Crystal & Case & Method & Remark & Result \\
\hline
bare Ru(0001) & reaction HfCp(NMe2)3 → C11H22HfN3* + H* (by C-H scission; HfCp(NMe2)3 = (cyclopentadienyl)tris(dimethylamido)hafnium) at a full inhibitor layer of HCOOH (bound by HCOOH → CHO2* + ½ H2; 7.6 per nm²), less one molecule per cell,, 1.57 nm² cell, gas at 10 Pa & transition-state theory on r²SCAN+rVV10 & not checked against measurements; a product has no bond to the surface, and might desorb; an unconfirmed saddle; the inhibitors move aside, over an unknown barrier; with estimated vibrations & base-10 logarithm of the reverse rate coefficient in s⁻¹ at 250 °C 11.8 \\
amorphous SiO₂ film surface with an areal OH density of 4.1/nm² & reaction O-H* + SiH3Cl → O-SiH3* + HCl, 1.45 nm² supercell, gas pressure 10 Pa & transition-state theory on optB88-vdW//r²SCAN+rVV10 & r2SCAN+rVV10 missed its lab check on sticking probabilities; one patch of a glass that a learned potential made; the reference surface relaxed to a lower form; the slab has a lower form & base-10 logarithm of the reverse rate coefficient in s⁻¹ at 250 °C 1.7; log10 γ (γ = reaction probability per collision) at 250 °C -8.9 \\
amorphous Al₂O₃ film surface with an areal OH density of 7.2/nm² & reaction O-H* + HfCl4 → O-HfCl3* + HCl, 1.11 nm² supercell, gas pressure 10 Pa & transition-state theory on HSE06-D3(BJ)//r²SCAN+rVV10 & r2SCAN+rVV10 missed its lab check on sticking probabilities; one patch of a glass that a learned potential made; other bonds change too; the saddle may be that of another motion; the slab has a lower form & base-10 logarithm of the reverse rate coefficient in s⁻¹ at 250 °C 12.5; log10 γ (γ = reaction probability per collision) at 250 °C 0.0 \\
pristine (100) surface of TiN & reaction Ru(chd)(CO)3 → Ru(chd)(CO)2* + CO* (Ru(chd)(CO)3 = tricarbonyl(1,3-cyclohexadiene)ruthenium) at a full inhibitor layer of pyridine (bound by pyridine → C5H4N* + ½ H2; 4.5 per nm²), 1.78 nm² supercell, gas pressure 10 Pa & transition-state theory on optB88-vdW//r²SCAN+rVV10 & not checked against measurements; a higher saddle may lie on the way; from a constrained structure, not a true saddle; with estimated vibrations & base-10 logarithm of the reverse rate coefficient in s⁻¹ at 250 °C 6.0 \\
amorphous Si₃N₄, surface groups: 4.3 NH₂/nm² + 4.3 NH/nm² & reaction N-H* + Hf(OiPr)4 → N-Hf(OiPr)3* + iPrOH (Hf(OiPr)4 = tetraisopropoxohafnium) at a full inhibitor layer of acetic acid (bound by AcOH + NH2* → C2H3O2* + NH3; 4.3 per nm²), 1.16 nm² supercell, gas pressure 10 Pa & transition-state theory on ωB97M-V//r²SCAN+rVV10 & not checked against measurements; its edge-sharing tetrahedra may be unusually reactive; one patch of a glass that a learned potential made; the slab has a lower form; with estimated vibrations & base-10 logarithm of the reverse rate coefficient in s⁻¹ at 250 °C 7.3; log10 γ (γ = reaction probability per collision) at 250 °C -14.2 \\
clean Mo(110) & reaction MoOF4 → MoOF3* + F* at a full inhibitor layer of acetylacetone (enol) (bound by Hacac → C5H7O2* + ½ H2; 3.3 per nm²), 1.54 nm² supercell, gas pressure 10 Pa & transition-state theory on rev-vdW-DF2//r²SCAN+rVV10 & not checked against measurements; each molecule is taken to wait as the bound ion; from a constrained structure, not a true saddle; other bonds change too; the top may be a constrained point on the way into the layer; with estimated vibrations & base-10 logarithm of the reverse rate coefficient in s⁻¹ at 400 °C 3.7 \\
amorphous HfO2 with 6.7 OH per nm² & reaction O-H* + HfCp(NMe2)3 → O-Hf(C5H5)(NMe2)2* + HNMe2 (HfCp(NMe2)3 = (cyclopentadienyl)tris(dimethylamido)hafnium) at a full inhibitor layer of aniline (bound by aniline + OH* → C6H6N* + H2O; 4.2 per nm²), 1.19 nm² cell, gas at 10 Pa & transition-state theory on ωB97M-V//r²SCAN+rVV10 & not checked against measurements; a spectator ligand has slipped on or left its metal; a surface atom is drawn up, over an unknown barrier; an unconfirmed saddle; one patch of a glass that a learned potential made; with estimated vibrations & base-10 logarithm of the reverse rate coefficient in s⁻¹ at 250 °C 8.5 \\
clean W(110) & reaction Hf(MeCp)2Me(OMe) → C14H19HfO* + H* (by C-H scission; Hf(MeCp)2Me(OMe) = methoxo(methyl)bis(methylcyclopentadienyl)hafnium) at a full inhibitor layer of ethanol (bound by EtOH → C2H5O* + ½ H2; 6.7 per nm²), 1.48 nm² supercell, gas pressure 10 Pa & transition-state theory on rev-vdW-DF2//r²SCAN+rVV10 & not checked against measurements; a product has no bond to the surface, and might desorb; an unconfirmed saddle; its electronic state is in doubt; the inhibitors move aside, over an unknown barrier; with estimated vibrations & base-10 logarithm of the reverse rate coefficient in s⁻¹ at 250 °C -1.4 \\